DFT results

According to a fit to the RPA's screening (on r2SCAN's bands), Cd4TeSeS2 (I-42m) has an inverse screening radius of 1.18 Å⁻¹.

At the r²SCAN level, tetragonal YCoC (P4$_{2}$/mmc) shows a site magnetic moment (max.) of 1.34 μB, a volume magnetization μ$_{0M}$ of 0.00 T, an abs(P(E$_{F}$)) of 0.00 % and an energy change from FM to the most stable non-FM ordering of -70 meV per magnetic atom.

According to r2SCAN+rVV10, rhombohedral Bi$_{2}$In$_{11}$Se$_{16}$ (R$\bar{3}$m) has a compression modulus of 26 GPa.

According to r2SCAN+U, hollandite-type manganese dioxide has a ⟨γ⟩_Wulff of 1.16 J/m², a proportion of the equilibrium particle surface occupied by the dominant facet type of 38 %, an equilibrium crystal shape (ECS) flatness of 1, an elongation of the equilibrium crystal habit of 1.63, an equilibrium morphology sphericity of 0.90 and a formation energy of a 5 nm nanoparticle of -1.720 eV per atom.

According to r²SCAN, orthorhombic Ba$_{2}$LaO$_{3}$ (Immm) has a compression modulus of 88 GPa.

At the HSE06 level, Al3SbBr6 (P21) shows a calculated bandgap energy of 4.2 eV.

At the r2SCAN+rVV10 level, tetragonal AgCu$_{2}$AsSe$_{4}$ (I$\bar{4}$2m) shows a mass density of 5.79 g/cm3, a formation energy with respect to competing phases of 15 meV atom⁻¹, a cohesive energy (E$_{coh}$) of 3.30 eV per atom and a D(E$_{F}$) of 0.04 per eV per atom.

At the r2SCAN+rVV10 level, the (001) surface of Na5WSbSe8 (I-4m2) shows a specific surface energy of 0.3 J/m².

At the r2SCAN+rVV10 level, the orthorhombic Er$_{2}$RhSi$_{3}$(1 1 0) surface (Fmmm) shows a specific surface energy of 1.6 J/m².

According to r²SCAN, orthorhombic Ti$_{17}$O$_{32}$ (Imm2) has a modulus of rigidity of 63 GPa and a Young's modulus (Y) of 169 GPa.

At the r²SCAN level, the tetragonal Sr$_{4}$GeS$_{2}$(1 0 3) surface (I4$_{1}$/amd) shows a specific surface energy of 0.7 J/m².

At the r2SCAN+rVV10 level, tetragonal SiC$_{3}$ (I$\bar{4}$2d) shows a net spin moment of 0.0 μ_B/atom.

At the r2SCAN+rVV10 level, Mg10ZnO10(OH)F (R-3m) shows a calculated bandgap energy of 3.8 eV.

According to r2SCAN+rVV10, orthorhombic Cs$_{2}$GeSb$_{2}$ (Ibam) has a net spin moment of 0.0 μ_B/atom.

At the r²SCAN level, orthorhombic La$_{3}$CSb (Pnma) shows a modulus of rigidity of 28 GPa and a Young's modulus (Y) of 73 GPa.

At the PET-MAD, on structures that it relaxed and DFT didn't level, the rhombohedral Co$_{10}$Ni$_{3}$Si$_{30}$(0001) surface (R$\bar{3}$m) (remark: on (0001), next to Si) shows a MLIP activation barrier E$_{a}$ for H$_{2}$ dissociation from the gas phase at MLIP-optimized geometries of 0.69 eV, a transition-state energy for H$_{2}$ dissociation (MLIP energies and geometries) of 0.69 eV and a machine-learned force field (MLFF) energy of side-by-side H$_{2}$ dissociation products at MLFF-optimized geometries of -0.57 eV.

At the r2SCAN+rVV10 level, cubic dibarium nitride (Fd$\bar{3}$m) shows an E$_{form}$ of -0.6 eV per atom.

According to r²SCAN, orthorhombic NbGa$_{2}$ (Pnma) has a modulus of rigidity of 88 GPa and a Young's modulus (Y) of 220 GPa.

At the r²SCAN level, monoclinic AlHfTa$_{5}$O$_{16}$ (P2) shows a mean atomic volume of 11 A^3/atom.

According to r²SCAN, the orthorhombic Ba$_{6}$Al$_{2}$Te$_{3}$O$_{18}$(3 1 0) surface (Immm) has a specific surface energy of 0.9 J/m².

According to r2SCAN+rVV10, cubic In$_{8}$AsP$_{7}$ (F$\bar{4}$3m) has a mean atomic volume of 26 A^3/atom.

At the r2SCAN, at 300 K with vibrations level, rhombohedral RbBa$_{3}$TaO$_{6}$ (R$\bar{3}$c) shows a r2SCAN volume at 300 K including vibrational effects of 18.17 A^3/atom.

According to r²SCAN, the monoclinic Sc$_{7}$Al$_{9}$O$_{24}$(2 4 1) surface (Cm) has a specific surface energy of 1.7 J/m².

According to r2SCAN+rVV10, the tetragonal Ba$_{5}$BeB$_{2}$N$_{6}$(1 0 1) surface (P4/mmm) has a specific surface energy of 0.9 J/m².

According to r²SCAN, orthorhombic Ni$_{3}$ZnGaAl (Amm2) has a modulus of rigidity of 53 GPa and a Young's modulus (Y) of 144 GPa.

At the r²SCAN level, orthorhombic lead(II) oxide (Ibam) shows a modulus of rigidity of 11 GPa and a Young's modulus (Y) of 27 GPa.

At the r2SCAN, of the electrons alone, at long wavelengths level, cubic CeTh$_{7}$O$_{16}$ (Fm$\bar{3}$m) shows a birefringence magnitude of 0.000 and a RI of 2.198.

At the HSE06 level, rhombohedral ZnPdO$_{3}$ (R$\bar{3}$) shows a mean atomic volume of 11 A^3/atom.

According to r2SCAN+rVV10, cubic KWO$_{3}$ (Pm$\bar{3}$m) (face: (1 0 0), rich: K) has a (100) surface energy γ for the lowest-energy termination at the potassium-rich limit of 0.41 J/m² and a WF of the (100) termination with the lowest surface energy at the K-rich chemical potential limit of 1.56 eV.

According to r2SCAN+D4, triclinic SbTeSe (P$\bar{1}$) has an E$_{form}$ of -0.2 eV per atom.

According to r²SCAN, monoclinic Ba$_{4}$WN$_{4}$ (C2/c) has a mass density of 6.45 g/cm3 and a cohesive energy (E$_{coh}$) of 4.82 eV per atom.

According to r2SCAN+rVV10, tetragonal Li$_{3}$Al$_{3}$Sb$_{4}$ (P$\bar{4}$2m) has a hydrogenic acceptor ionization energy E$_{A}$ of 21.5 meV, an effective acceptor Bohr radius a$_{A}$ of 23.9 angstrom, a hydrogenic donor binding energy of 25.7 meV, a donor Bohr radius of 19.6 angstrom and a total (electronic + ionic) dielectric constant ε$_{0}$ for screening of a point charge of 14.0.